DFT results

Pt3ZnAl2 (P4/mmm) | r²SCAN | modulus of rigidity 58.3 GPa | Young modulus 159 GPa | ν 0.37 | ρ 13.6 g/cm^3 | bulk modulus (K) 200 GPa | A^U 0.55
ZrSnSe2S2 (Pmn21) | r²SCAN+rVV10 | bulk elastic modulus 33 GPa
Ni4Pd15Au (P4/mmm) | r²SCAN | NN Ni–Pd separation 2.68 Å | nearest-neighbour spacing d(Pd–Pd) 2.70 Å | NN Pd–Au separation 2.74 Å
YAu2Zn3 (C2/m) | r²SCAN | small-sphere absorption in water over the 400–700 nm range 18 μm²/μm³ | small-sphere absorption in water over the 700–1350 nm range 3.5 μm²/μm³
CrPd4Pt (Pmmm) | r²SCAN | (ρλ)_max (worst transport axis) 11.5 ×10⁻¹⁶ Ω m²
Pd2PtTe4 (C2/m) | HSE | computed E_g^SOC 0.00 eV
AcNiSn2 (Cmcm) | r²SCAN | cell volume per atom 24.9 A^3/atom
BaSr7MnFe7O24 (R3m) | HSE | computed single-spin-channel band gap 1.76 eV
Sr2InIrO6 (C2/m) | r²SCAN shifted to the HSE06 gap | computed absorption onset relative to the band gap 0.03 eV | absorption threshold for vertical transitions at α = 10 μm⁻¹ 1.57 eV | direct absorption coefficient at 589 nm 7.6 per μm | ideal solar cell efficiency for a 0.5 μm thick absorber with direct absorption only 30.4 %
RbCl5 (Cm) | r²SCAN+rVV10 shifted to the HSE06 gap | b-axis refractive index at 589 nm 1.54 | principal index of refraction at λ = 589 nm with vibration direction 14° from c 1.93 | index of refraction at 44° to the a-axis for a wavelength of 589 nm 2.28
AgTeSe2 (Pmn21) | r²SCAN+rVV10 | orbital-resolved DOS at E_F for Ag 4d (eV⁻¹ per Ag atom) 0.11 | orbital-resolved DOS at E_F for Te 5s (eV⁻¹ per Te atom) 0.008 | orbital-resolved DOS at E_F for Te 5p (eV⁻¹ per Te atom) 0.22 | orbital-resolved DOS at E_F for Se 4p (eV⁻¹ per Se atom) 0.34
K3TiOF5 (Cm) | r²SCAN | electron effective mass m_e* along the b direction 17 mₑ
La4N2Te2Se (C2/m) | r²SCAN+rVV10 | mean La Bader volume 22.4 Å³ | mean N Bader volume 16.9 Å³ | mean Te Bader volume 45.1 Å³ | mean Se Bader volume 31.9 Å³
Rb2AsHCl6 (Cm) | HSE | computed direct gap E_g^dir 4.44 eV | computed E_g^SOC 4.13 eV
RaZn2O3 (I4/mmm) | r²SCAN | computed spin-orbit-corrected direct band-gap energy 2.34 eV
Lu2Rh3Cd (P-3m1) | r²SCAN | small-sphere absorption in water over the 400–700 nm range 21 μm²/μm³ | small-sphere absorption in water over the 700–1350 nm range 4.5 μm²/μm³
Cd2Ge2AsP3 (C2) | r²SCAN + SOC | spin-orbit splitting energy Δ_0 of the valence band 0.14 eV | energy separation of the spin-split valence bands 3 meV | valence-band spin-splitting coefficient α 0.26 eV Å | conduction-band spin splitting 0.00 meV | conduction band spin splitting parameter α_c 0.17 eV Å
Ba2Al2Ge2P (C2/m) | r²SCAN | plasma frequency ω_p 2.69 eV | root-mean-square Fermi velocity 3.66 ×10⁵ m/s | interconnect figure of merit ρλ 26.6 ×10⁻¹⁶ Ω m² | minimum plasma energy ħω_p 1.88 eV | maximum plasma energy ħω_p 3.42 eV | resistivity × MFP along the best axis 17.3 ×10⁻¹⁶ Ω m²
CaSnN2 (I-42d), tin-119 Mössbauer spectra | r²SCAN | δ(Sn) relative to CaSnO3 or SnO2 0.93 mm/s | electric quadrupole splitting at the tin nucleus -0.68 mm/s | V_zz(Sn) 8.17 ×10²¹ V/m² | EFG asymmetry parameter η at the Sn site 0.00
KSrBe2(BO3)2F (P63/m) | r²SCAN | B/G 2.24 | speed of longitudinal sound waves 7.26 km s⁻¹ | transverse elastic wave velocity v_t 3.84 km s⁻¹ | mean sound velocity v_m 4.29 km s⁻¹ | Debye temp. 567 K | minimal lattice thermal conductivity (k_min) 1.6 W/mK
FeGeOSe (Pca21) | r²SCAN+rVV10 | antiferromagnetic transition temperature 166 K | mean-field estimate of the ordering temperature 376 K | Weiss temperature θ_W -3.1 K | energy width of the spin-wave spectrum 68 meV | speed of the fastest magnons 11 km s⁻¹
SnIrTe4 (C2/m), tin-119 Mössbauer spectra | r²SCAN+rVV10 | δ(Sn) relative to CaSnO3 or SnO2 2.10 mm/s | electric quadrupole splitting at the tin nucleus 0.59 mm/s | V_zz(Sn) -6.27 ×10²¹ V/m² | EFG asymmetry parameter η at the Sn site 0.90
TlNdAg2S3 (Pnma) | r²SCAN | b-axis hole effective mass 0.70 mₑ | hole effective mass along a 1.5 mₑ | hole effective mass along c 2.4 mₑ
cubic antiperovskite Ca3PbO | r²SCAN | NN Ca–O separation 2.42 Å | NN Ca–Pb separation 3.42 Å